Computed values

formula  symmetry  theory  electron-phonon coupling strength calculated with r2SCAN for 0.1 added electrons per atom  α²F-weighted log-average phonon energy from r2SCAN with 0.1 excess electrons per atom [meV]  r2SCAN superconducting transition temperature from anisotropic theory with 0.1 added electrons per atom [K]  r2SCAN-calculated critical temperature for superconductivity at an electron doping level of 0.1 per atom [K]
ZnSc2Se4  Fd-3m  r²SCAN  0.19  17.5  0.0  0.0
MgCd2Se3  Imm2  r²SCAN  0.44  7.9  0.5  0.5
orthorhombic La3AlSe6  Cmc2_1  r²SCAN  0.69  12.2  5.2  4.6
orthorhombic MgP2  Pna2_1  r²SCAN  0.46  22.4  1.9  2.0
cubic In8As7P  F-43m  r²SCAN  0.50  7.5  1.0  0.9
In4AsP3  Amm2  r²SCAN  0.64  8.1  2.3  2.2
trigonal ZrS2  P-3m1  r²SCAN  0.36  20.1  0.6  0.5